Relaxed structures from a DFT study of interstitial Zr at the 30° Shockley partial in Si (Fd-3m)

They can include metastable forms and reference structures, such as a clean host or a free molecule. Learned potentials proposed many of the starting structures, and made any amorphous part.

The defect in the dipole's cell (Si576Zr), relaxed in r2SCAN:
577
Lattice="20.5541 -18.8822 0.9265 19.5229 18.8822 -0.7957 0 0 15.3992" pbc="T T T"
Si 11.994 9.024 -0.315
Si 27.568 9.823 -0.262
Si 16.502 5.888 -0.15
Si 25.387 6.666 -0.172
Si 25.365 9.016 -0.183
Si 14.233 9.809 -0.202
Si 14.256 12.177 -0.182
Si 16.555 3.531 -0.084
Si 23.237 3.529 -0.064
Si 23.176 5.881 -0.123
Si 18.728 6.667 -0.122
Si 18.708 9.024 -0.139
Si 20.931 9.806 -0.135
Si 20.939 12.163 -0.108
Si 23.159 12.948 -0.134
Si 16.497 12.955 -0.119
Si 23.193 15.304 -0.069
Si 21.027 2.74 -0.043
Si 16.554 15.316 -0.049
Si 18.797 16.106 -0.023
Si 12.382 -0.413 0.139
Si 18.919 -0.398 0.082
Si 14.554 0.387 0.068
Si 21.124 0.387 0.062
Si 12.424 -2.78 0.264
Si 25.767 -2.779 0.264
Si 28.087 -6.673 0.41
Si 10.29 -6.036 0.434
Si 10.286 -3.728 0.434
Si 30.322 -5.851 0.515
Si 30.321 -3.463 0.457
Si 8.05 -6.727 0.555
Si 5.877 -2.774 0.668
Si 32.576 -2.696 0.818
Si 5.952 -0.394 0.845
Si 3.786 0.407 0.935
Si 39.542 -0.408 1.058
Si 37.349 0.401 1.101
Si 32.755 -0.333 1.197
Si 4.066 2.761 1.159
Si 6.335 3.526 1.241
Si 6.379 5.89 1.319
Si 33.147 3.642 1.429
Si 33.148 5.972 1.478
Si 8.628 6.641 1.52
Si 28.698 6.715 1.626
Si 28.689 9.056 1.637
Si 10.878 9.831 1.584
Si 9.187 -0.626 1.714
Si 10.954 2.691 1.68
Si 13.139 5.876 1.682
Si 26.509 5.879 1.739
Si 15.358 9.029 1.736
Si 24.255 9.798 1.75
Si 30.931 3.057 1.785
Si 13.178 3.513 1.763
Si 26.562 3.522 1.806
Si 19.845 5.88 1.812
Si 15.369 6.667 1.759
Si 22.062 6.662 1.802
Si 22.039 9.015 1.787
Si 17.59 9.81 1.782
Si 24.255 12.147 1.773
Si 17.605 12.17 1.808
Si 19.836 12.953 1.826
Si 17.684 2.743 1.864
Si 24.357 2.74 1.862
Si 19.902 3.525 1.87
Si 19.885 15.31 1.895
Si 22.111 16.105 1.879
Si 28.796 -0.468 1.968
Si 15.599 -0.401 2.041
Si 22.269 -0.405 1.982
Si 11.248 0.365 2.036
Si 17.805 0.39 2.004
Si 24.473 0.387 1.955
Si 17.968 -16.114 2.088
Si 20.193 -15.32 2.073
Si 20.242 -12.963 2.147
Si 20.181 -3.536 2.114
Si 15.728 -2.755 2.127
Si 22.399 -2.757 2.122
Si 22.472 -12.182 2.165
Si 15.836 -12.141 2.197
Si 15.83 -9.797 2.227
Si 22.488 -9.823 2.196
Si 18.045 -9.02 2.19
Si 24.72 -9.047 2.245
Si 18.02 -6.669 2.179
Si 24.709 -6.687 2.225
Si 13.573 -5.907 2.241
Si 20.237 -5.889 2.17
Si 13.529 -3.554 2.191
Si 26.909 -3.545 2.234
Si 11.39 -9.068 2.347
Si 26.94 -5.905 2.308
Si 9.171 -2.885 2.326
Si 29.143 -2.759 2.338
Si 30.84 0.694 2.332
Si 29.203 -9.859 2.405
Si 11.377 -6.729 2.369
Si 31.448 -6.671 2.47
Si 6.943 -5.957 2.498
Si 6.962 -3.619 2.543
Si 33.692 -5.901 2.655
Si 33.733 -3.531 2.723
Si 7.257 0.363 2.693
Si 36 -2.769 2.805
Si 2.714 -0.408 2.852
Si 0.523 0.398 2.9
Si 36.241 -0.408 3.004
Si 34.069 0.416 3.082
Si 7.482 2.703 3.149
Si 34.205 2.787 3.304
Si 32.033 6.72 3.427
Si 9.752 3.429 3.536
Si 9.756 5.82 3.478
Si 11.995 9.023 3.536
Si 29.789 6.042 3.566
Si 11.991 6.644 3.58
Si 14.23 9.815 3.648
Si 27.581 9.812 3.588
Si 14.322 2.734 3.729
Si 27.65 2.759 3.743
Si 29.771 3.739 3.658
Si 16.497 5.882 3.701
Si 23.184 5.879 3.725
Si 18.723 6.665 3.728
Si 25.395 6.668 3.67
Si 18.707 9.022 3.709
Si 25.37 9.02 3.663
Si 20.932 9.806 3.714
Si 14.249 12.187 3.668
Si 20.945 12.164 3.739
Si 23.168 12.95 3.713
Si 16.491 12.957 3.734
Si 21.028 2.74 3.806
Si 16.548 3.524 3.769
Si 23.237 3.524 3.783
Si 16.541 15.318 3.806
Si 23.215 15.307 3.775
Si 18.782 16.107 3.831
Si 18.956 -0.397 3.921
Si 25.537 -0.407 3.916
Si 14.442 0.384 3.949
Si 21.159 0.388 3.903
Si 27.712 0.393 3.853
Si 21.278 -16.117 3.99
Si 16.894 -15.306 4.039
Si 23.52 -15.324 4.017
Si 19.059 -2.751 4.028
Si 12.229 -0.431 4.046
Si 16.922 -12.95 4.106
Si 23.578 -12.966 4.093
Si 19.142 -12.169 4.081
Si 19.15 -9.813 4.112
Si 21.373 -9.034 4.118
Si 21.353 -6.677 4.104
Si 16.906 -5.892 4.105
Si 23.579 -5.902 4.134
Si 16.851 -3.54 4.052
Si 23.528 -3.545 4.069
Si 12.417 -2.776 4.122
Si 25.75 -2.754 4.113
Si 25.82 -12.193 4.16
Si 12.511 -9.831 4.245
Si 25.845 -9.826 4.184
Si 14.717 -9.027 4.163
Si 14.695 -6.678 4.155
Si 28.086 -9.05 4.304
Si 28.093 -6.673 4.259
Si 10.246 -5.916 4.291
Si 10.226 -3.555 4.298
Si 30.354 -3.486 4.312
Si 8.046 -6.725 4.406
Si 30.334 -5.867 4.366
Si 5.918 -2.794 4.51
Si 6.132 -0.432 4.631
Si 32.629 -2.741 4.656
Si 3.925 0.39 4.736
Si 30.918 0.622 4.795
Si 39.474 -0.405 4.936
Si 32.974 -0.404 4.999
Si 37.274 0.401 4.992
Si 4.089 2.753 4.996
Si 6.351 3.516 5.074
Si 6.388 5.884 5.159
Si 33.138 3.622 5.258
Si 33.144 5.958 5.327
Si 30.943 2.87 5.446
Si 8.634 6.64 5.365
Si 10.879 9.83 5.437
Si 10.926 2.677 5.545
Si 13.13 5.865 5.536
Si 28.693 6.737 5.523
Si 28.686 9.07 5.513
Si 13.163 3.498 5.617
Si 26.5 5.9 5.596
Si 15.363 6.66 5.608
Si 22.064 6.662 5.648
Si 15.356 9.024 5.582
Si 22.039 9.015 5.635
Si 17.589 9.805 5.63
Si 24.254 9.796 5.598
Si 24.25 12.144 5.626
Si 28.973 -0.37 5.718
Si 17.688 2.744 5.712
Si 24.342 2.742 5.72
Si 19.903 3.526 5.719
Si 26.537 3.546 5.657
Si 19.847 5.881 5.659
Si 17.609 12.165 5.653
Si 19.839 12.952 5.67
Si 19.892 15.31 5.735
Si 22.121 16.107 5.717
Si 15.634 -0.402 5.847
Si 17.83 0.392 5.827
Si 24.446 0.388 5.833
Si 17.956 -16.114 5.949
Si 20.186 -15.32 5.929
Si 22.25 -0.404 5.856
Si 20.238 -12.962 5.999
Si 15.832 -12.151 6.047
Si 22.468 -12.176 6.018
Si 22.489 -9.817 6.046
Si 18.043 -9.024 6.042
Si 18.017 -6.672 6.033
Si 20.234 -5.892 6.023
Si 13.536 -3.556 6.04
Si 20.177 -3.538 5.966
Si 15.733 -2.755 5.97
Si 22.394 -2.757 5.974
Si 11.092 0.346 5.986
Si 15.827 -9.804 6.078
Si 24.723 -9.038 6.096
Si 24.716 -6.675 6.074
Si 13.578 -5.907 6.084
Si 26.919 -3.52 6.071
Si 29.156 -2.704 6.147
Si 11.39 -9.066 6.175
Si 11.381 -6.729 6.171
Si 26.951 -5.887 6.152
Si 29.205 -9.86 6.255
Si 31.449 -6.673 6.329
Si 9.144 -2.876 6.304
Si 6.937 -5.961 6.355
Si 6.944 -3.624 6.423
Si 33.692 -5.902 6.518
Si 33.734 -3.532 6.599
Si 2.773 -0.406 6.643
Si 7.093 0.392 6.645
Si 35.995 -2.766 6.671
Si 0.578 0.398 6.702
Si 36.153 -0.4 6.915
Si 9.143 -0.623 6.957
Si 33.946 0.424 7.015
Si 7.452 2.721 7.019
Si 34.165 2.784 7.164
Si 9.749 5.825 7.332
Si 32.032 6.719 7.275
Si 9.736 3.438 7.392
Si 29.849 3.554 7.427
Si 29.832 5.913 7.396
Si 11.988 6.643 7.432
Si 11.996 9.021 7.387
Si 27.568 9.826 7.444
Si 16.501 5.889 7.549
Si 25.384 6.673 7.525
Si 25.363 9.021 7.515
Si 14.235 9.807 7.497
Si 14.26 12.174 7.516
Si 27.833 0.421 7.641
Si 14.335 2.734 7.576
Si 27.661 2.767 7.571
Si 16.554 3.532 7.617
Si 23.23 3.529 7.638
Si 23.175 5.882 7.577
Si 18.727 6.668 7.577
Si 18.707 9.025 7.56
Si 20.931 9.807 7.563
Si 20.938 12.164 7.59
Si 23.157 12.949 7.563
Si 16.501 12.951 7.58
Si 23.192 15.305 7.628
Si 25.627 -0.399 7.735
Si 21.022 2.74 7.659
Si 16.56 15.311 7.651
Si 18.803 16.105 7.676
Si 21.298 -16.117 7.829
Si 12.381 -0.412 7.839
Si 18.919 -0.398 7.782
Si 14.553 0.387 7.768
Si 21.125 0.386 7.763
Si 16.868 -15.316 7.895
Si 23.537 -15.326 7.855
Si 23.585 -12.967 7.935
Si 19.136 -12.174 7.933
Si 16.843 -3.537 7.904
Si 23.534 -3.538 7.916
Si 19.051 -2.751 7.88
Si 16.914 -12.958 7.959
Si 25.827 -12.197 8.004
Si 19.149 -9.817 7.962
Si 25.848 -9.828 8.031
Si 14.711 -9.032 8.013
Si 21.373 -9.033 7.968
Si 14.685 -6.682 8.007
Si 21.357 -6.676 7.953
Si 16.896 -5.891 7.956
Si 23.584 -5.896 7.983
Si 12.424 -2.779 7.965
Si 25.759 -2.749 7.957
Si 12.497 -9.817 8.095
Si 28.09 -6.665 8.107
Si 10.289 -6.035 8.134
Si 10.285 -3.727 8.134
Si 28.086 -9.046 8.151
Si 30.325 -5.842 8.211
Si 30.328 -3.449 8.155
Si 8.049 -6.725 8.258
Si 5.876 -2.773 8.366
Si 32.599 -2.722 8.523
Si 5.95 -0.392 8.54
Si 3.785 0.408 8.63
Si 39.558 -0.409 8.751
Si 37.371 0.399 8.796
Si 4.068 2.761 8.857
Si 6.336 3.526 8.94
Si 32.822 -0.379 8.952
Si 6.38 5.891 9.017
Si 33.122 3.606 9.136
Si 33.14 5.946 9.177
Si 8.629 6.643 9.218
Si 28.707 6.71 9.322
Si 28.693 9.051 9.338
Si 10.877 9.836 9.282
Si 9.185 -0.625 9.413
Si 10.953 2.692 9.38
Si 30.911 2.884 9.388
Si 13.14 5.875 9.383
Si 26.507 5.901 9.438
Si 15.358 9.03 9.437
Si 24.252 9.803 9.447
Si 13.178 3.513 9.463
Si 26.555 3.55 9.5
Si 19.844 5.881 9.511
Si 15.369 6.668 9.46
Si 22.06 6.666 9.5
Si 22.038 9.019 9.486
Si 17.591 9.809 9.482
Si 17.607 12.169 9.509
Si 24.252 12.151 9.471
Si 19.836 12.953 9.526
Si 28.818 -0.388 9.636
Si 24.484 0.39 9.647
Si 17.684 2.744 9.565
Si 24.359 2.745 9.562
Si 19.902 3.526 9.573
Si 19.886 15.31 9.596
Si 22.113 16.105 9.579
Si 15.599 -0.401 9.741
Si 22.278 -0.402 9.681
Si 11.246 0.366 9.736
Si 17.804 0.391 9.703
Si 17.984 -16.116 9.781
Si 20.204 -15.32 9.767
Si 20.246 -12.962 9.845
Si 20.181 -3.536 9.813
Si 15.728 -2.754 9.828
Si 22.398 -2.755 9.82
Si 15.827 -12.157 9.899
Si 22.475 -12.18 9.864
Si 15.825 -9.808 9.926
Si 22.49 -9.82 9.895
Si 18.041 -9.026 9.89
Si 24.723 -9.043 9.944
Si 18.019 -6.673 9.878
Si 24.712 -6.681 9.924
Si 13.573 -5.906 9.941
Si 20.236 -5.891 9.87
Si 13.53 -3.553 9.891
Si 26.903 -3.531 9.923
Si 30.882 0.604 9.91
Si 11.39 -9.064 10.048
Si 26.943 -5.894 10.005
Si 9.169 -2.884 10.025
Si 29.125 -2.711 10.013
Si 29.203 -9.857 10.104
Si 11.377 -6.726 10.07
Si 31.451 -6.663 10.169
Si 6.94 -5.951 10.197
Si 6.959 -3.614 10.242
Si 33.7 -5.91 10.358
Si 33.745 -3.547 10.43
Si 7.253 0.363 10.392
Si 36.013 -2.775 10.508
Si 2.72 -0.408 10.55
Si 0.53 0.398 10.598
Si 36.303 -0.42 10.711
Si 34.145 0.389 10.79
Si 7.48 2.703 10.849
Si 34.235 2.764 10.993
Si 32.034 6.715 11.12
Si 9.75 3.429 11.236
Si 9.755 5.821 11.178
Si 11.994 9.027 11.235
Si 29.808 3.69 11.298
Si 29.801 6.005 11.253
Si 11.991 6.646 11.279
Si 27.58 9.82 11.281
Si 14.322 2.734 11.43
Si 27.659 2.776 11.423
Si 16.497 5.883 11.401
Si 23.183 5.886 11.421
Si 18.723 6.665 11.428
Si 25.392 6.682 11.367
Si 18.707 9.023 11.41
Si 25.367 9.03 11.361
Si 14.231 9.815 11.351
Si 20.931 9.807 11.415
Si 14.25 12.186 11.375
Si 20.944 12.165 11.44
Si 23.167 12.95 11.414
Si 16.493 12.955 11.437
Si 27.707 0.416 11.53
Si 21.036 2.743 11.506
Si 16.548 3.525 11.469
Si 23.245 3.534 11.483
Si 16.545 15.315 11.511
Si 23.214 15.308 11.476
Si 18.786 16.107 11.533
Si 18.956 -0.396 11.618
Si 25.538 -0.404 11.614
Si 14.442 0.385 11.649
Si 21.159 0.389 11.598
Si 21.282 -16.117 11.688
Si 16.91 -15.311 11.725
Si 23.523 -15.324 11.716
Si 19.06 -2.75 11.728
Si 12.229 -0.429 11.745
Si 16.928 -12.956 11.803
Si 23.579 -12.965 11.792
Si 19.145 -12.17 11.779
Si 19.151 -9.814 11.811
Si 21.374 -9.034 11.817
Si 21.354 -6.677 11.803
Si 16.906 -5.892 11.804
Si 23.58 -5.9 11.834
Si 16.852 -3.54 11.752
Si 23.528 -3.543 11.767
Si 12.417 -2.775 11.821
Si 25.748 -2.752 11.811
Si 25.821 -12.191 11.859
Si 12.512 -9.835 11.942
Si 25.846 -9.824 11.883
Si 14.717 -9.029 11.861
Si 14.696 -6.68 11.853
Si 28.086 -9.046 12.001
Si 28.095 -6.666 11.957
Si 10.246 -5.913 11.99
Si 10.226 -3.552 11.997
Si 30.337 -3.456 11.999
Si 8.045 -6.718 12.103
Si 30.334 -5.847 12.059
Si 5.918 -2.793 12.211
Si 6.131 -0.431 12.333
Si 30.975 0.576 12.343
Si 32.627 -2.748 12.351
Si 3.923 0.39 12.439
Si 39.495 -0.407 12.642
Si 33.02 -0.42 12.679
Si 37.304 0.399 12.699
Si 4.086 2.753 12.698
Si 6.349 3.516 12.774
Si 33.17 3.606 12.932
Si 6.388 5.884 12.859
Si 33.153 5.945 13.011
Si 30.996 2.808 13.088
Si 8.633 6.642 13.064
Si 10.877 9.836 13.134
Si 10.925 2.678 13.244
Si 13.129 5.866 13.235
Si 28.687 6.743 13.182
Si 28.687 9.075 13.199
Si 28.99 -0.421 13.35
Si 13.162 3.499 13.317
Si 26.563 3.563 13.341
Si 26.499 5.91 13.289
Si 15.363 6.66 13.309
Si 22.065 6.663 13.348
Si 15.356 9.024 13.285
Si 22.039 9.016 13.335
Si 17.589 9.805 13.331
Si 24.254 9.796 13.3
Si 24.25 12.144 13.328
Si 17.69 2.745 13.411
Si 24.363 2.756 13.418
Si 19.907 3.527 13.418
Si 19.848 5.882 13.359
Si 17.609 12.165 13.356
Si 19.839 12.952 13.373
Si 19.892 15.31 13.438
Si 22.121 16.106 13.419
Si 15.635 -0.401 13.546
Si 17.831 0.392 13.525
Si 24.436 0.403 13.514
Si 17.963 -16.114 13.643
Si 20.189 -15.32 13.628
Si 22.245 -0.401 13.551
Si 20.24 -12.963 13.698
Si 15.836 -12.154 13.742
Si 22.468 -12.178 13.717
Si 22.488 -9.819 13.746
Si 18.044 -9.024 13.741
Si 18.018 -6.672 13.732
Si 20.235 -5.891 13.722
Si 13.536 -3.555 13.739
Si 20.18 -3.536 13.666
Si 15.734 -2.754 13.669
Si 22.397 -2.755 13.673
Si 11.092 0.346 13.686
Si 15.829 -9.806 13.775
Si 24.72 -9.043 13.796
Si 24.713 -6.682 13.774
Si 13.579 -5.907 13.782
Si 26.908 -3.54 13.764
Si 11.391 -9.064 13.869
Si 11.382 -6.728 13.869
Si 26.945 -5.901 13.855
Si 29.137 -2.723 13.856
Si 29.204 -9.858 13.953
Si 31.445 -6.664 14.025
Si 9.144 -2.875 14.004
Si 6.937 -5.96 14.054
Si 6.944 -3.623 14.123
Si 33.688 -5.895 14.222
Si 33.724 -3.525 14.302
Si 7.092 0.392 14.347
Si 35.988 -2.761 14.369
Si 2.774 -0.406 14.35
Si 0.58 0.398 14.412
Si 36.154 -0.396 14.606
Si 9.143 -0.623 14.658
Si 33.943 0.441 14.696
Si 7.451 2.721 14.719
Si 34.171 2.794 14.858
Si 9.748 5.826 15.032
Si 32.053 6.722 14.959
Si 9.735 3.438 15.092
Si 29.828 5.981 15.074
Si 11.987 6.645 15.131
Zr 30.21 1.113 15.195
Si 29.845 3.656 15.189
Si 14.335 2.734 15.275
Si 27.649 2.762 15.262
Si 25.566 -0.432 15.425
Si 27.743 0.37 15.392
Si 21.292 -16.117 15.533
Si 16.874 -15.312 15.59
Si 23.532 -15.327 15.557
Si 23.583 -12.968 15.636
Si 19.138 -12.172 15.632
Si 16.844 -3.537 15.603
Si 23.533 -3.545 15.617
Si 19.053 -2.751 15.579
Si 16.917 -12.955 15.656
Si 25.826 -12.199 15.704
Si 19.15 -9.815 15.661
Si 25.846 -9.831 15.731
Si 14.714 -9.029 15.71
Si 21.373 -9.035 15.668
Si 14.686 -6.68 15.705
Si 21.356 -6.678 15.653
Si 16.897 -5.89 15.655
Si 23.583 -5.902 15.682
Si 12.499 -9.814 15.789
Si 28.085 -9.05 15.851
